Computed values

According to ωB97X-V, the transition state of the gas-phase reaction MoO2Br2 + Si(OH)3(Si(OH)3) → MoO2(Si(OH)3)Br + SiBr(OH)3 (singlet path; second reactant: a molecular model of an oxygen vacancy, which is an Si-Si bond; surface modeled: silica) (remark: another of the model's groups binds in the highest saddle, which may lie too low) has a magnitude of ν_imag of 104 1/cm, a Mo–Si bond length (additional bond between the reactants) of 2.86 Å, a Mayer bond order for the additional inter-reactant Mo-Si bond of 0.41, a Mo–O bond length (additional bond between the reactants) of 2.40 Å, a Mayer bond order for the additional inter-reactant Mo-O bond of 0.23 and a Hirshfeld group charge Q of the atoms originating from the first reactant of -0.28 e.

According to PBEsol on HSE06 geometries, Ir on Ga's site in β-Ga2O3 (C2/m) (charge +2, spin 1, on the Ga site with 6 O at a mean 2.00 Å, about Cs symmetry, nucleus: Ga with 4 O at 1.82 to 1.90 Å, 3.41 Å from the atom with the most spin, mean of 2 alike) (remark: the isotropic part lacks core polarization) has an isotropic hyperfine parameter a(⁶⁹Ga) of -6.95 MHz and a Ga-69 dipolar hyperfine constant A_dip (A∥ = A_iso + 2A_dip) of 0.97 MHz.

According to binary-encounter-Bethe (BEB) theory on G0W0 levels//ωB97X-D3(BJ), gaseous PCl2(NCO) (name: dichloro(isocyanato)phosphine) (remark: not checked against measurements) has a total electron impact ionisation cross-section at 12 eV of 0.244 Å², a total electron impact ionisation cross-section at 15 eV of 1.67 Å², a total electron impact ionisation cross-section at 20 eV of 4.73 Å², a total electron impact ionisation cross-section at 30 eV of 9.29 Å², a total electron impact ionisation cross-section at 50 eV of 13.2 Å² and a total electron impact ionisation cross-section at 70 eV of 14.1 Å².

At the RPBE level, Mn/W(110) (single adatom, 1.5% biaxial compression) (remark: the same calculation in r2SCAN+rVV10 missed its lab check on metal adatoms) shows an adatom adsorption energy, E_ads = E(slab+atom) − E(slab) − E(atom) of -3.078 eV.

According to r2SCAN, Ag on Mg's site in MgZn3Se4 (P-43m) (an ordered alloy) has a shortest Ag–Se separation, defect charge 0 of 2.57 Å, an off-center displacement of Ag (charge state 0) of 0.01 Å, a shortest Ag–Se separation, defect charge -1 of 2.61 Å and an off-center displacement of Ag (charge state -1) of 0.01 Å.

According to B3LYP-D4/C-PCM, the first intermediate in the aqueous cleavage of the Si-Si bond of SiH(OH)2-SiH3 (a cluster model of silicon) by HF with H3O⁺ (3 further explicit waters, etchant at 1 mol/L, its parts already together, associative path; at this point: adduct) has a Si–Si distance to the leaving group of 2.359 Å, a Si–F distance to the incoming group of 1.758 Å and an angle between the newly formed bond and the leaving-group bond of 92 degrees.

At the r²SCAN ΔSCF level, C on O's site next to interstitial K in α-quartz SiO2 (P3221) (charge -1, atom: Si with 3 O at 1.64 to 1.68 Å and 1 C at 1.75 Å, part of the defect) (remark: such values missed their lab check; the frozen core may make Si's shifts 10 to 20% too large) shows a Si 2p binding energy shift with respect to the pristine bulk of -2.01 eV, an initial-state contribution to the Si 2p core-level shift relative to the perfect crystal of -1.55 eV and a final-state term of the Si 2p CLS (referenced to the defect-free bulk) of -0.46 eV.

According to ωB97M-V/SMD//B3LYP-D4 with no outer waters, the aqueous conversion of [Ga(C8H4O4)(H2O)4]⁺ (octahedral, singlet, ligand bound by 2 carboxyl O) to [Ga(C8H5O4)(OH)(H2O)3]⁺ (trigonal bipyramidal, singlet, ligand bound by 1 carboxyl O, protonated at carboxyl O) (balanced by liquid water; ligand, in any protonation state: phthalate) (remark: not checked against measurements) has a standard ΔG at 25 °C of 14.9 kJ/mol.

According to r2SCAN, an O atom (bonded to 1 Ga and 3 Zn; 3.82 Å from the defect) at an O vacancy (charge +2; the missing O was bonded to 1 Ga and 3 Zn; nearest metals Zn at 2.1 Å, Zn at 2.3 Å, Zn at 2.5 Å, Ga at 3.1 Å and Zn at 3.3 Å) in amorphous Ga-Zn oxide (Ga:Zn = 1:2) (remark: not checked against measurements; a learned potential made the glass; includes a lasting rearrangement of the glass; without the cell's charged background, about 0.2 eV higher per unit of positive charge; with the core hole its sign may differ) has an O 1s binding energy shift in the initial-state approximation, relative to the O mean in the pristine film of 0.20 eV and an O 1s binding energy shift in the initial-state approximation, relative to the same atom without the defect of 0.57 eV.

At the HISS level, an O vacancy with added N near the interface of amorphous Al2O3 on amorphous InGaZnO4 (1.4 Å into the amorphous Al2O3 from interface 2) (remark: one site in one model; shallow levels aren't counted; the passivant doesn't stay bonded at the defect; includes a wider rearrangement of the stack; a more oxidized form may be more stable; a charge that is stable in HSE06 wasn't tried in r2SCAN) shows an energetically favored charge state with the Fermi level at the top of the valence band of amorphous InGaZnO₄ of 5 e.

According to r²SCAN molecular dynamics, the recoil ejection of GeCl from the surface of initially bare Ge(100), with buckled dimers (p(2×2)), then modified (added HCl: 3.1 per nm²) (kick along the outward normal to the group GeCl as a whole, which has 3 Ge-Ge bonds to the surface and whose Ge lies 2.03 Å below the highest atom, 1.28 nm² cell at 0 K, one trajectory after a recoil of 6.964 eV) has a Δz of GeCl at 16.19 fs of 0.56 Å, a Δz of GeCl at 31.59 fs of 1.03 Å, a Δz of GeCl at 51.39 fs of 1.54 Å, a Δz of GeCl at 73.39 fs of 2.03 Å, a Δz of GeCl at 97.59 fs of 2.50 Å and a Δz of GeCl at 128.39 fs of 3.03 Å.

At the HSE06 level, S migration by the vacancy mechanism in rhombohedral LaAlO3 (R-3c) (path: the lowest for long-range travel, on O's site, paired with a vacancy of O, charge +2) (remark: rough, as the host's stress is far from linear; a rival form or path lies close; an unconfirmed saddle; not checked against measurements) shows a ΔVm (> 0 if the migration barrier rises under compression) of 2.3 Å^3, a strain derivative of the migration barrier for biaxial strain in the (001) plane (tensile positive) of -90 meV/%, a lowest (signed) strain coefficient of the migration energy among orientations, under uniaxial tension along [100] of -98 meV/% and a highest change in migration barrier per unit tensile strain over all orientations, uniaxial stress along [100] of 39 meV/%.

According to r²SCAN molecular dynamics, one impact of a neutral 5 eV H atom on reconstructed β-Si₃N₄(0001) without any termination (along the normal, targeting a point 0.1 Å from the highest Si, on a line 0.10 Å from Si 0.6 Å below the top and 1.66 Å from N at the top, slab at 0 K, depths under the host's highest atom (negative = above)) (remark: one trajectory, not a mean) has a projectile depth after 0.3 fs of -2.46 Å, a projectile depth after 2.3 fs of -1.83 Å, a projectile depth after 4.3 fs of -1.20 Å, a projectile depth after 6.4 fs of -0.58 Å, a projectile depth after 7.6 fs of -0.40 Å and a projectile depth after 10.1 fs of -0.88 Å.

According to rev-vdW-DF2//r²SCAN+rVV10, the reaction Mg(C5H5)2(g) → MgC5H5* + C5H5* (dissociative adsorption; MgC5H5 goes to the N atom and C5H5 to the In atom) at two top atoms that face each other across a trough (bare In and bare N) on clean InN(11-20) (1.40 nm² cell) (remark: not checked against measurements) has a binding energy before reaction (negative if bound) of -1.73 eV and an energy of the product relative to the separated reactants of -0.62 eV.

At the rev-vdW-DF2 level, In_4 on Si(111):CH₃, one CH₃ per outermost Si atom (adsorbed without reacting with the surface) (remark: the same calculation in r2SCAN+rVV10 missed its lab check) shows an energy change on going from the flat-lying to the heaped or upright form of 0.19 eV.

According to PBEsol ΔSCF on r²SCAN+rVV10 geometries, a surface Zr atom (bonded to 6 O, and to N of the adsorbate; 1.2 Å below the adsorbate-free surface's top heavy atom) beside reacted Ta(NtBu)(NEt2)3 (split into C12H29N3Ta (on O and Zr) and C4H10N (on Zr)) on bare monoclinic ZrO2(-111) (coverage 0.56 per nm²) (remark: its lab check passed, but had no case like this; its calibration, in a metal, may not carry over; other products may be lower; less sure for a transition metal in a compound) has an EB(Zr 3d5/2) (adsorbate-free surface E_vac = 0, calibrated to one experimental line) of 185.91 eV.

At the r2SCAN level, a nitrogen–aluminum defect pair (N_O–Al_Sc) in bixbyite scandium oxide (most favourable atomic arrangement for each defect charge) (remark: its two charges lie on unlike sites or axes; not checked against measurements) shows a trap level Et − Ev (2+/0) of 1.24 eV, a rate of change with pressure of ET − EV for the (+2/0) level of -17 meV/GPa and a pressure coefficient of EC − ε(+2/0) of 25 meV/GPa.

At the r²SCAN on HSE06 geometries level, Mg on Hf's site next to Ta on Hf's site in HfZrO4 (Pc) (polar orthorhombic phase, Hf and Zr in alternate (001) planes, charge -2, spin 1/2, about C1 symmetry, nucleus: O with 1 Ta at 2.01 Å and 2 Zr at 2.07 to 2.15 Å, 2.01 Å from the atom with the most spin) (remark: the sign means little, as η is near 1) shows an electric quadrupole interaction constant eQV_zz/h of O-17 of 1.18 MHz.

At the transition-state theory on r²SCAN+rVV10 level, the reaction Si-N + H2S → Si-SH + H-N of one molecule with one Si-N bond in amorphous SiOCN containing 11 atomic percent hydrogen (modeled as Si₄₀O₄₀N₁₈C₁₀H₁₄) (a 1.74 Å bond chosen as representative, with 3 O and 1 N on the attacked Si and 1 H and 2 Si on the leaving N, whose other bonds make 107° and 139° with it) (remark: not checked against measurements; the glass is a bond-switching model; the attacked bond doesn't fully break; no tunnelling or back reaction) shows a log10 prefactor (s⁻¹, incl. ZPE term, 25 °C) of 12.2, a common logarithm of the rate constant in s⁻¹ at T = 400 °C, given a molecule neighboring the bond of -8.0, a log₁₀ of the pseudo-first-order rate constant per bond in s⁻¹, in equilibrium with gas at 1 bar and 400 °C of -12.2, a log10 prefactor (s⁻¹, incl. ZPE term, 400 °C) of 11.6, a common logarithm of the rate constant in s⁻¹ at T = 900 °C, given a molecule neighboring the bond of 0.2 and a log₁₀ of the pseudo-first-order rate constant per bond in s⁻¹, in equilibrium with gas at 1 bar and 900 °C of -4.9.

According to r²SCAN ΔSCF on HSE06 geometries, a Ga atom (bonded to 3 O at 1.82 to 1.96 Å and 1 N at 1.91 Å; bonded to the added N; 4.1 Å into the amorphous InGaZnO4 from the interface) at an O vacancy with added N (charge +1; 2.2 Å into the amorphous InGaZnO4 from the interface) in a stack of amorphous InGaZnO₄ with an amorphous SiO₂ overlayer (model #2) (remark: atoms' shifts narrowly missed their lab check; one small model of the interface; includes a wider rearrangement of the stack; atoms move off their sites) has a Ga 2p core-level shift relative to the same atom in the defect-free structure of 0.39 eV.

At the ωB97M-V/SMD//B3LYP-D4 level, the first transition state for oxidising the Si-Si bond of the cluster SiHF₂-SiH₃ (modelling silicon) with ClO⁻ in water (3 further explicit waters, etchant at 1 mol/L, multistep oxidation; at this point: Si-O forms) (remark: the vibrations don't confirm a saddle) shows a Si(central)–Si(leaving) Wiberg index of 0.95, an IAO partial charge of the central Si of 1.31 e, an IAO partial charge of the leaving silicon atom of 0.35 e and a Wiberg bond order of the Si–O bond being formed of 0.14.

According to LDA on r²SCAN+rVV10 geometries, c-CeO₂(100) (fluorite, Fm-3m, free-standing slab, 6 cation layers) (HF coverage of 3 per 29 Å² on each side) (remark: not checked against measurements; some molecules are loosely bound and turn easily; sensitive to the arrangement of H) has a magnitude of the vacuum-level offset between the two faces of 0.00 eV.

According to rev-vdW-DF2, the band of the rock of CH3 bonded to N (the 2nd highest in wavenumber of 3 such; one mode per cell) at the reacting site before the step NMe2* → NMe* + CH3* (earlier: NMe2 is adsorbed alone) on bare Ru(0001) (1.0 nm² cell) (remark: such values missed their lab check in r2SCAN+rVV10) has an ω_harm of 1080 1/cm.

According to PBE0-D3(BJ)//ωB97X-D3(BJ), the gas-phase reaction Ti(NH₂)₃I + NH₃ → Ti(NH₂)₄ + HI (remark: the same calculation in ωB97M-V missed its lab check on transition metals' reaction enthalpies) has a 298 K reaction enthalpy of 97.7 kJ/mol.